DFT results

formula & space group & case & method & remark & result \\
\hline
HfMn4Al & F-43m & - & r²SCAN & - & average DOS within approximately ±0.4 eV of the Fermi level 1.028 states/eV per atom; near-E_F spin polarization 26.82 %; largest local magnetic moment (spin contribution) 1.036 μB \\
Ta4NbCN4 & P3m1 & - & MS-B86bl & - & average DOS within approximately ±0.4 eV of the Fermi level 0.310 states/eV per atom \\
Sc5TiAs6 & #12 & - & HSE & - & average DOS within approximately ±0.4 eV of the Fermi level 0.228 states/eV per atom \\
Ti4CoBi2 & C2/c & neutral Bi vacancy, 28-atom cell & r²SCAN & - & average DOS within approximately ±0.4 eV of the Fermi level 1.022 states/eV per atom \\
ordered BaIn0.5Ga1.5 & #69 & - & TASK & - & average DOS within approximately ±0.4 eV of the Fermi level 0.417 states/eV per atom \\
IrCoZn & I4mm & - & GGA-PBEsol & - & average DOS within approximately ±0.4 eV of the Fermi level 1.023 states/eV per atom; near-E_F spin polarization -8.58 %; largest local magnetic moment (spin contribution) 1.077 μB \\
Nb3Zn & Pm-3n & Hg substituting for Zn, 1 in 8 & SOGGA & - & average DOS within approximately ±0.4 eV of the Fermi level 1.210 states/eV per atom \\
Ti3MoC3 & #63 & - & r2SCAN+SOC & - & average DOS within approximately ±0.4 eV of the Fermi level 0.329 states/eV per atom \\
V3Se2S2 & #8 & - & GGA-PBEsol & - & average DOS within approximately ±0.4 eV of the Fermi level 0.604 states/eV per atom; near-E_F spin polarization 12.98 %; largest local magnetic moment (spin contribution) 1.389 μB; energy relative to the composition-weighted average of V3Se4 and V3S4 in their C2/m forms 8.879 meV/atom \\
ZrTaIr2 & #123 & neutral Ir_Zr defect, calculated in a cell of 32 atoms & HSE & - & average DOS within approximately ±0.4 eV of the Fermi level 0.590 states/eV per atom \\
PtTa2S2Se4 & - & two-dimensional crystal & r2SCAN+rVV10 & - & average DOS within approximately ±0.4 eV of the Fermi level 0.133 states/eV per atom \\
Nb5Si3 & #69 & - & HSE & - & average DOS within approximately ±0.4 eV of the Fermi level 0.326 states/eV per atom \\
SnS & #38 & - & optPBE-vdW & - & average DOS within approximately ±0.4 eV of the Fermi level 0.058 states/eV per atom \\
CaCuO2 & #65 & neutral V_Cu defect (4-fold site), calculated in a cell of 32 atoms & HSE & - & average DOS within approximately ±0.4 eV of the Fermi level 0.183 states/eV per atom \\
Zr3TaWC5 & Cm & neutral Ta-on-Zr antisite (site 3 of 3), 30-atom cell & HSE & - & average DOS within approximately ±0.4 eV of the Fermi level 0.207 states/eV per atom \\
Sc2InAlC & #123 & Cd_In defect, on 1 of 6 sublattice sites & r2SCAN+SOC & - & average DOS within approximately ±0.4 eV of the Fermi level 0.281 states/eV per atom \\
Au4Ag7 & P-6m2 & neutral Au vacancy (11-fold site), 33-atom cell & r²SCAN & - & average DOS within approximately ±0.4 eV of the Fermi level 0.249 states/eV per atom \\
IrAl2O6 & #136 & Zn_Al defect, on 1 of 8 sublattice sites & HISS & doubtful: the cell isn't fully relaxed & average DOS within approximately ±0.4 eV of the Fermi level 0.176 states/eV per atom \\
Nb4N5 & #87 & S_N defect (4-fold site), on 1 of 20 sublattice sites & r²SCAN & - & average DOS within approximately ±0.4 eV of the Fermi level 0.306 states/eV per atom \\
Sc3Pd2Al2Ga2 & #6 & - & MS-PBEl & - & average DOS within approximately ±0.4 eV of the Fermi level 0.549 states/eV per atom \\
Sc4SiTe3 & #139 & Ni_Si defect, on 1 of 4 sublattice sites & LDA & - & average DOS within approximately ±0.4 eV of the Fermi level 0.476 states/eV per atom \\
BaAuGe & #198 & In_Au defect, on 1 of 8 sublattice sites & SOGGA & - & average DOS within approximately ±0.4 eV of the Fermi level 0.499 states/eV per atom \\
La8As3PSe4 & #166 & Sr_La defect (next to 2 As, 1 P and 3 Se), on 1 of 16 sublattice sites & r²SCAN & - & average DOS within approximately ±0.4 eV of the Fermi level 0.389 states/eV per atom \\
Pt3Cu7 & #2 & neutral V_Pt defect (next to 10 Cu and 2 Pt), calculated in a cell of 30 atoms & MVS & - & average DOS within approximately ±0.4 eV of the Fermi level 0.365 states/eV per atom \\